Computed values

At the r²SCAN+rVV10 level, the reaction [S]* + Ta(NtBu)(NMe2)3 → NMe2* + [S]Ta(NtBu)(NMe2)2* (Ta(NtBu)(NMe2)3 = (tert-butylimido)tris(dimethylamido)tantalum) at a full inhibitor layer of butanethiol (bound by BuSH → C4H9* + S* + ½ H2; 2.7 per nm²) on bare W(110) (1.48 nm² cell) (remark: not checked against measurements; the separated products may be too high) shows a ΔE_rxn (separated reactants → separated products) of 3.18 eV.